crystal; system; theory; remark; height-matched single-line IR intensity gained per simulation cell [km/mol]
Q³ α-cristobalite SiO2(101) surface (4.9 SiOH nm⁻²); "gain peak (mostly the O-H stretch of hydrogen-bonded OH bonded to Si; the higher in wavenumber of 2 such) in the infrared difference spectrum (after less before, reacting groups only, field normal to the surface, 20 cm-1 line width) of the step Ge-O-H* + Hf(NMe2)4 → Ge-O-Hf(NMe2)3* + HNMe2 (earlier: GeCl4 binds at O-H and loses Cl as HCl, then H2O replaces the grafted group's Cl with OH, releasing HCl (three times)), 1.6 nm² cell"; r²SCAN+rVV10; "not checked against measurements; the product may have lower forms"; 170